| Compound | Space group | Method | Remark | Density of states within about 0.2 eV of the Fermi level [states/eV per atom] |
|---|---|---|---|---|
| Mg3Y3PtAuAl | P-6 | DFT-HSE06 | doubtful | 0.602 |
| La2Fe2Al2C | C2/m | MS0 | - | 0.563 |
| NiSn2 intermetallic | I4/mcm, #140 | DFT (LDA) | - | 0.470 |
| Zr2Co2Cu intermetallic | C2/c, #15 | DFT-HSE06 | - | 0.401 |